- Y4PtGa12 (space group Im-3m), Sn substituting for Ga (12-fold site), 1 in 24: r2SCAN+SOC (remark: doubtful: it includes the strain energy of another functional's geometry) ΔE_sub 0.7 eV
- La3NPSb (space group P21/m): vdW-DF3-opt1 (remark: doubtful: it includes the strain energy of another functional's geometry) formation enthalpy -1.4 eV/atom